First-principles data

O vacancy with added N near the interface of SiO2 on Si3N4, at a depth of 0.2 Å in amorphous Si3N4 from interface 1 by HSE06 (remark: one site in one model; this method missed its lab check) => 14N isotropic hyperfine interaction at the main spin-bearing atom, charge state 0 24.4 MHz
SiH3 on Co/Si-terminated CoSi(100) with 8.5 preadsorbed Cl atoms/nm², supercell area of 1.17 nm² by RPBE//rev-vdW-DF2 (remark: the same calculation in rev-vdW-DF2 missed its lab check on clean surfaces; the surface itself rearranges) => formation energy relative to SiH4(g) and H2(g) 1.03 eV, change in adsorption energy relative to the clean surface (positive = weaker binding) 1.68 eV
amorphous InGaZnO4 with a low mass density of 5.53 g cm⁻³, In atom (neighbours O at 2.09, 2.15, 2.17, 2.19, 2.20 and 2.49 Å; nearest metal In at 3.25 Å; 2.77 Å from the defect) at interstitial H (charge +1; as a hydroxyl; nearest metals In at 2.6 Å, Zn at 2.7 Å, In at 2.8 Å, Ga at 3.0 Å and In at 3.1 Å) by r2SCAN ΔSCF (remark: not checked against measurements; a learned potential made the glass; without the cell's charged background, about 0.2 eV higher per unit of positive charge) => In 3d XPS binding energy shift vs. the mean over In atoms in the defect-free film -0.07 eV
the aqueous cleavage of the Si-O bond of Si(OH)F2-OSiH3 (a cluster model of SiO2) by HF2⁻, 2 further explicit waters, etchant at 1 mol/L, associative path by PBE0-D3(BJ)/SMD//B3LYP-D4 (remark: this method missed its lab check) => Gibbs free energy barrier at 25 °C (largest rise from the reactants or any preceding minimum) 40.3 kJ/mol, base-10 logarithm of the per-bond Eyring rate in s⁻¹ at 25 °C and an etchant concentration of 1 mol L⁻¹ 5.7
elementary step SiClF2* + * → SiClF* + F* on Mo5Si3(110) with Si termination by rev-vdW-DF2 (remark: this method missed its lab check) => Ea from the adsorbed reactant 0.59 eV
amorphous Ga-Zn mixed oxide with a molar Ga-to-Zn ratio of 1:1, Zn atom (bonded to 4 O; 3.39 Å from the defect) at an O vacancy holding one H (charge -1; as H on metal; the missing O was bonded to 3 Ga; nearest metals Ga at 1.8 Å, Ga at 1.9 Å, Ga at 2.3 Å, Zn at 3.1 Å and Zn at 3.2 Å) by LAK on r2SCAN geometries (remark: such values missed their lab check; a learned potential made the glass; metals trap two of the electrons, and in HSE06 such forms are almost never as stable as charge +1) => ⁶⁷Zn quadrupole coupling constant (C_Q) 10.4 MHz
WSi2 (I4/mmm), C11b, (110) biaxial tension, in-plane ε1 = ε2, out-of-plane σ3 = 0 by PBEsol => true stress averaged over the two in-plane directions at ε_biax = 0.8% 4.59 GPa, true stress averaged over the two in-plane directions at ε_biax = 2% 10.7 GPa, true stress averaged over the two in-plane directions at ε_biax = 4% 18.9 GPa, true stress averaged over the two in-plane directions at ε_biax = 6% 25.2 GPa, true stress averaged over the two in-plane directions at ε_biax = 8% 29.9 GPa
the aqueous cleavage of the Si-N bond of Si(OH)3-NHCH3 (a cluster model of SiCN) by water, 3 further explicit waters, in pure water, associative path by PBE0-D3(BJ)/SMD//B3LYP-D4 (remark: this method missed its lab check) => G(reactant complex) − G(separated reactants) at 25 °C 2.1 kJ/mol, Gibbs energy change from the separated reactants to the first intermediate (adduct) at 25 °C 46.6 kJ/mol, second-intermediate free energy referenced to the free reactants (adduct, 25 °C) -9.9 kJ/mol, Gibbs energy ΔG of the Si–N bond-breaking transition state TS3 at 25 °C referenced to infinitely separated reactants 2.8 kJ/mol, relative free energy of the product complex (PC) at 25 °C, with the sum of the isolated reactants set to zero -40.9 kJ/mol
interstitial O at the RuAl(110)/Ta-terminated WC-type TaN(0001) interface, Γ = 1/1.51 atoms/nm², 6:10 interface supercell, twisted by 24.7°, TaN lattice strained 1.6% and -0.5% by r2SCAN (remark: not checked against measurements; an idealized interface, with no sites tried inside the TaN) => lowest segregation energy relative to an interstitial site in bulk RuAl (negative = favored) -1.70 eV
MeNH2 adsorbed on bare Ir(111), molecular adsorbate, areal density 0.98 nm⁻² by rev-vdW-DF2 => minimum N-Ir distance between adsorbate N and surface Ir 2.16 Å
reaction 3 Mo(C6H6)2(g) + 1/3 Si3H8(g) → Mo3Si(s) + 6 C6H6(g) + 4/3 H2(g) by CCSD(T) with measured sublimation enthalpies and rev-vdW-DF2's formation energy of the solid => enthalpy change of the reaction at 298 K -6.53 eV
β-Si3N4(0001) (OH: 6.0 nm⁻², NH: 6.0 nm⁻²), etch step (*N)2(*NH)Si(OH) + HCl(g) → (*N)(*NH)SiCl(OH) + *NH (HCl breaking the Si-N back bond (to *N)), cell area 1.50 nm² by HSE06-D3(BJ)//r2SCAN+rVV10 with a ωB97M-V cluster correction (remark: not checked against measurements; the surface is metastable, as it has a lower form) => binding energy of the reactant to the surface (negative if bound) -0.34 eV, energy change on forming the product from the separated reactants 0.48 eV
clean Mo(110), reaction BuSH → C4H9S* + H* (by C-H scission; BuSH = butanethiol), surface cell area 1.12 nm² by RPBE//r2SCAN+rVV10 (remark: not checked against measurements) => E(adsorbed products) − E(separated reactants) -0.65 eV
Si(100)-(2×1), with one H on each dimer atom, reaction Si-H* + GaMe3 → Si-GaMe2* + CH4 (ligand exchange on a hydrogen-ended surface), 1.18 nm² cell by transition-state theory on rev-vdW-DF2//r2SCAN+rVV10 (remark: not checked against measurements) => base-10 logarithm of the rate constant (s⁻¹) at 300 °C, with the adsorbed state as the initial state 3.5, base-10 logarithm of the rate constant (s⁻¹) at 400 °C, with the adsorbed state as the initial state 4.8
orthorhombic IrSi, DFT-r2SCAN optimised structure, b0 < a0 < c0 by r2SCAN + Boltzmann transport with a constant mean free path (remark: this method missed its lab check; the lattice has imaginary phonons at 295 K in one or more functionals; so anisotropic that a polycrystal's value can lie far from the mean) => single-band carrier concentration at 295 K from the absolute value of the mean RH 1.13 ×10²² cm⁻³, μ_Hall/ℓ (T = 295 K, MFP ℓ in nm) 3.25 cm2/V·s
adsorbed Mo monomer on a pseudomorphic Ru double layer on Rh(111) by transition-state theory on RPBE with PBEsol's prefactor (remark: not checked against measurements; the added element's arrangement is assumed) => adatom hop rate per path along the easy diffusion direction at 25 °C 950 s⁻¹, adatom hop rate per path along the easy diffusion direction at 100 °C 77000 s⁻¹, adatom hop rate per path along the easy diffusion direction at 250 °C 1.2e+07 s⁻¹, adatom hop rate per path along the easy diffusion direction at 400 °C 1.9e+08 s⁻¹
SiBr2N(CH3)2(ads) → N(CH3)2(ads) + SiBr2(ads) on NbSi2(10-12) with Si termination by RPBE//rev-vdW-DF2 (remark: not checked against measurements) => reaction energy E_rxn, non-interacting separate adsorbates 0.16 eV
a free-standing (100) film of 7 cation layers cut from antipolar orthorhombic (Pbca) HfO2, indexed on a 10.0 × 5.2 × 5.0 Å cell, bare by HSE06 on r2SCAN+rVV10 geometries (remark: not checked against measurements) => surface energy γ (mean of both faces) 2.00 J m⁻², E − E(bulk monoclinic P21/c) 526.9 meV per cation, E(parent bulk) − E(monoclinic P21/c bulk) 57.8 meV per cation, absolute value of the vacuum-level discontinuity across the film 0.24 eV
first transition state in the aqueous cleavage of the Si-C bond of Si(OH)3-CH2SiH3 (a cluster model of SiC or SiCO) by HF with H3O⁺, 3 further explicit waters, etchant at 1 mol/L, its parts already together, dissociative path; at this point: H transfer by B3LYP-D4/C-PCM => distance between the central Si and the leaving C 1.925 Å, magnitude of the imaginary wavenumber 768 cm-1
slab model of the monoclinic ZrO2 (-111) surface (P21/c, free-standing, 6 cation layers), clean film with 2 Y on the Zr sublattice and 1 O vacancy per cell (A = 44 Å²), Y in the second-outermost cation layer by LDA on r2SCAN+rVV10 geometries (remark: not checked against measurements) => E_sol vs. Y2O3 (bixbyite, consumed) and ZrO2 (monoclinic, released) 0.274 eV per Y, change in the vacuum level difference across the slab relative to the undoped slab (surface closer to the dopants minus surface farther away) -0.47 eV
gas-phase dissociative ionization e⁻ + CH3C≡CH → CH2C≡CH + H⁺ + 2 e⁻, parent molecule: propyne by CCSD(T)//ωB97X-D3(BJ) => thermochemical threshold Eth(0 K) 17.49 eV
amorphous In-Ga-Zn-O (In:Ga:Zn = 4:2:3), In atom (neighbours O at 2.15, 2.17, 2.27, 2.28 and 2.31 Å; H at 1.80 Å; nearest metal In at 3.04 Å; 1.8 Å from the defect) at interstitial H (charge -1; as H on metal; nearest metals In at 1.8 Å, Zn at 2.3 Å, In at 2.8 Å, Zn at 3.0 Å and Zn at 3.1 Å) by LAK ΔSCF on r2SCAN geometries (remark: not checked against measurements; a learned potential made the glass; usually not the lowest form at this charge; without the cell's charged background, about 0.2 eV higher per unit of positive charge) => In 3d XPS binding energy shift vs. the mean over In atoms in the defect-free film -0.12 eV
the reaction CH3CH(CH3)NC(CH2)NCH(CH3)CH3* → CH3CH(CH3)NC(CH2)NC(CH3)CH3* + H* on Ni/Si-terminated NiSi(111) by r2SCAN+rVV10//rev-vdW-DF2 (remark: the same calculation in rev-vdW-DF2 missed its lab check; the barrier may be too low, as DFT didn't follow the whole path) => Ea from the adsorbed reactant 1.32 eV
Ge in place of one Al atom in the top plane of the Al/Rh-terminated RhAl(110) surface by RPBE on rescaled rev-vdW-DF2 geometries (remark: the same calculation in rev-vdW-DF2 missed its lab check on pure metals) => substitutional formation energy E_form (Ge supplied by solid germanium, Al removed to solid aluminum) 0.37 eV, energy of the impurity at this site relative to the same kind of site 4.3 Å deep (negative means more stable here) -1.20 eV
clean Ru(0001), band of the bend of CH bonded to two C and Ru (mixed with the bend of NH bonded to C and Ru; the 3rd highest in wavenumber of 7 such; one mode per cell) at the reacting site after the step aniline → NHPh* + H* (aniline dissociates at a bond to H), 1.0 nm² surface cell by r2SCAN+rVV10 (remark: such values missed their lab check in r2SCAN+rVV10; the product may have lower forms) => harmonic frequency ω 1296 cm-1, harmonic band position after H → D exchange 1017 cm-1
polar orthorhombic (Pca21) Hf0.5Zr0.5O2 with Al on 12.5% of the cation sites, Ge on 6.25% of the cation sites and compensating vacancies on 3.12% of the O sites, stress-free, one quasi-random Hf13Zr13Al4Ge2O62 cell, uniform polarization reversal with the polar and spacer layers swapping roles by r2SCAN+rVV10 (remark: the polar phase is strongly distorted; the band's highest image may be no saddle; another path to the same state is lower) => transition-state volume per cation 33.70 Å^3, calculated band gap (at the transition state) 4.33 eV
interstitial Li in amorphous Al3O3N, EF − E_VBM = Eg/2 by PBEsol on r2SCAN geometries (remark: not checked against measurements; a learned potential made the glass) => energetically favoured charge state 1 e
the gas-phase reaction Pt(C2H4)(CO)3 → Pt(CO)3 + C2H4 by ωB97M-V//PBE0-D3(BJ) (remark: not checked against measurements) => BDE at 298 K 26.6 kJ/mol, ΔG (298 K, 1 bar) -15 kJ/mol, ΔG (500 K, 1 bar) -44 kJ/mol, ΔG (700 K, 1 bar) -73 kJ/mol
free-standing Hf0.5Zr0.5O2 slab (parent phase: polar orthorhombic Pca21, orientation: (111), cation layers: 5), polar axis along c, alternating Hf and Zr planes, 5 H2O adsorbed per 45 Å² surface cell on each side by r2SCAN+rVV10 (remark: not checked against measurements) => average bond length of 3-fold coordinated O at the positive polar surface 2.11 Å, mean QTAIM charge of O with 3 nearest-neighbour cations at the polarisation's positive face -1.32 e, average bond length of 4-fold coordinated O at the positive polar surface 2.19 Å, mean QTAIM charge of O with 4 nearest-neighbour cations at the polarisation's positive face -1.34 e, avg. OH–cation bond length (OH bound to 1 cation, positive polar face) 2.17 Å, mean Bader charge on OH bonded to 1 cation at the positive polar face -0.70 e
monoclinic (P21/c) ZrO2 with Ge on 6.25% of the cation sites, clamped to the polar phase's (111) plane at 0% biaxial strain, in its own lowest orientation, one quasi-random Zr30Ge2O64 cell by HSE06 on r2SCAN+rVV10 geometries (remark: not checked against measurements; the monoclinic phase is strongly distorted) => ΔE_HOMO relative to the polar Pca2_1 film, aligned at the anions -0.18 eV, conduction band edge relative to that of the polar Pca21 film, with levels aligned at the anions -0.02 eV
MeOH adsorbed on α-cristobalite SiO2(101) with 4.9 F per nm², molecular adsorbate, areal density 0.61 nm⁻² by RPBE-D3//r2SCAN+rVV10 (remark: not checked against measurements) => energy of adsorption, negative when adsorption is favorable -0.32 eV
amorphous In-Zn mixed oxide with a molar In-to-Zn ratio of 1:5, O atom (bonded to 1 In and 3 Zn; 3.19 Å from the defect) at an O vacancy holding one H (charge +1; as H on metal; the missing O was bonded to 4 Zn; nearest metals Zn at 1.9 Å, Zn at 2.0 Å, Zn at 2.0 Å, Zn at 2.8 Å and Zn at 3.1 Å) by r2SCAN (remark: not checked against measurements; a learned potential made the glass; without the cell's charged background, about 0.2 eV higher per unit of positive charge; with the core hole its sign may differ) => initial-state O 1s core-level shift (CLS) from the mean O binding energy in the defect-free film -0.26 eV, O 1s binding energy shift in the initial-state approximation, relative to the same atom without the defect -0.20 eV